First-principles data

Co2AgCu (R-3m), spins up-up-down-down by MS-B86bl -> electronic density of states near the Fermi level (within about 0.4 eV) 0.776 states/eV per atom, largest single-site spin moment (m$_{max}$) 1.729 μ_B, relative energy vs. the run started with all spins parallel 147.4 meV per Co atom
MoW$_2$TaSe$_8$ (#44) by rev-vdW-DF2 -> electronic density of states near the Fermi level (within about 0.4 eV) 0.344 states/eV per atom
Al$_7$Ni$_3$Pt$_2$Co$_2$ (#123), (001) plane strained biaxially by -1% by DFT-PBEsol -> electronic density of states near the Fermi level (within about 0.4 eV) 0.434 states/eV per atom, strain energy E$_s$ 0.587 meV atom⁻¹, avg. in-plane stress (+ = tension) -1.186 GPa
FeLuSi (#62) by DFT-PBEsol -> electronic density of states near the Fermi level (within about 0.4 eV) 0.985 states/eV per atom, G$_{Hill}$ 66.81 GPa, Young's modulus (Voigt–Reuss–Hill average) 173.0 GPa, Poisson's ratio from the Hill-averaged bulk and shear moduli 0.295, isotropic aggregate V$_P$ 4.944 km s⁻¹, shear sound speed (polycrystalline) 2.667 km s⁻¹
SnNbHf$_2$S$_8$ (#10) by optB88-vdW -> electronic density of states near the Fermi level (within about 0.4 eV) 0.279 states/eV per atom
Ni$_3$Mn$_2$CoFe$_6$ (#99) by DFT-PBEsol (remark: doubtful) -> electronic density of states near the Fermi level (within about 0.4 eV) 1.132 states/eV per atom, spin polarisation near the Fermi level -14.80 %, largest single-site spin moment (m$_{max}$) 2.509 μ_B
MoNbSeTe$_3$ (#187), -2.25% uniaxial deformation along [1-100], cell otherwise fixed by vdW-DF-cx -> electronic density of states near the Fermi level (within about 0.4 eV) 0.560 states/eV per atom
Ta$_3$WSe$_8$ (#187) by HSE06+D3(BJ) -> electronic density of states near the Fermi level (within about 0.4 eV) 0.389 states/eV per atom